Calculations on a Hf atom (bonded to 4 Cl, and to O and F of the surface) of intact adsorbed HfCl4 on F-terminated monoclinic HfO₂(001) (7.6 bridging F/nm²) (coverage 0.95 per nm²) with PBEsol ΔSCF on r2SCAN+rVV10 geometries (remark: its lab check passed, but had no case like this; one of several forms of this termination; the surface is metastable, as it has a lower form; less sure for a transition metal in a compound) yield a core-level Hf 4f7/2 binding-energy shift (relative to the substrate's own line) of 0.46 eV.
With PBEsol ΔSCF on r2SCAN+rVV10 geometries, we obtain for a Hf atom (bonded to 4 Br, and to O of the surface) of intact adsorbed HfBr4 on α-cristobalite SiO₂(101) slab terminated by 2.4 Me3SiO and 2.4 OH groups per nm² of surface (coverage 0.61 per nm²) (remark: not checked against measurements; one of several forms of this termination; less sure for a transition metal in a compound) a core-level Hf 4f7/2 binding-energy shift (relative to Hf bonded to 4 Br in gaseous HfBr4) of -1.49 eV.